First-principles data

Task: estimate the r²SCAN+rVV10 on rescaled PBEsol geometries result for cleavage along a (0001) plane doped with Pt at Co sites in cobalt metal [P63/mmc] (Γ_Pt = 4.78 nm⁻² (1 per 4 primitive 2D cells), cell charge q = 0, cleaved between atomic planes spaced by 1.98 Å) (remark: not checked against measurements).
Answer: change in the rigid work of separation per Pt atom (from the pure crystal's) -0.50 eV, peak traction (in rigid separation, estimated at PBEsol's peak opening) 33.8 GPa and relative change in the peak traction (from the pure crystal's, estimated at PBEsol's peak opening) -8.3 %